DFT results

Formula  Symmetry  Method  ρ(300 K) [uOhm cm]
B2 RhAl  Pm-3m  r2SCAN meta-GGA  4.2